Calculated properties

Zn3CdSe4 in #215, As_Se defect | r²SCAN, against HSE06's band edges | acceptor transition level relative to the valence band maximum: 0.79 eV | deepest defect transition level, from the nearer of the VBM and CBM: 0.79 eV
wurtzite gallium nitride, Ni_Ga defect | r²SCAN, against HSE06's band edges | acceptor transition level relative to the valence band maximum: 2.11 eV | deepest defect transition level, from the nearer of the VBM and CBM: 1.08 eV
Zr2ON2 in #12, Y_Zr defect | r²SCAN, against HSE06's band edges | acceptor transition level relative to the valence band maximum: 0.15 eV | deepest defect transition level, from the nearer of the VBM and CBM: 0.15 eV